{"formula": "GaP (F-43m) with Se on 6.25% of the P sites (1.5×10²¹ cm⁻³)", "case": "periodic array of neutral dopants, at the undoped r2SCAN lattice, no spin-orbit coupling", "xc": "TASK on r²SCAN geometries", "remark": "not checked against measurements; the sampled k-points may miss some valleys", "ε_F − ε_c [eV]": 0.347}
{"formula": "Sn-substituted InN (P63mc, In-site dopant fraction 6.25%, dopant concentration 2.0×10²¹ cm⁻³)", "case": "non-SOC calculation, ordered array of neutral impurities, host at its undoped r2SCAN lattice constants", "xc": "r²SCAN", "remark": "not checked against measurements", "Fermi level relative to the conduction band minimum of the undoped host at the same electron concentration with a jellium background [eV]": 2.067}
{"formula": "β-phase Ga2O3 (C2/m) at a doping level of 1.6×10²¹ cm⁻³ (Ta substituting for 4.17% of the Ga atoms)", "case": "periodic neutral impurity centers of C_1h symmetry, 6 O in the first coordination shell, pristine r2SCAN lattice vectors, non-SOC calculation", "xc": "HSE06 on r²SCAN geometries", "remark": "not checked against measurements", "ε_F − ε_c for rigid undoped-host bands at matched electron concentration [eV]": 1.371, "Fermi-level density of states N(E_F) for the same number of electrons in rigid host bands [per eV per cm³]": 2.2e+21}
{"formula": "rutile GeO2 (P42/mnm) doped with Cl on 3.12% of the O sites (2.2×10²¹ cm⁻³)", "case": "non-SOC calculation, ordered array of neutral impurities, host at its undoped r2SCAN lattice constants", "xc": "r²SCAN", "remark": "not checked against measurements", "ε_F − ε_c for rigid undoped-host bands at matched electron concentration [eV]": 1.567, "Fermi-level density of states N(E_F) for the same number of electrons in rigid host bands [per eV per cm³]": 3e+21}